Calculated properties

crystal & system & method & remark & molar enthalpy of reaction at 298 K [kJ/mol] \\
\hline
gas-phase reaction Al(CH3CH(CH2)CH3)2(hfac) → Al(CH3CH(CH2)CH3)(hfac)(CH3) + CH3CHCH2 & hfac: hexafluoroacetylacetonate & ωB97M-V//PBE0-D3(BJ) & not checked against measurements & 79.5 \\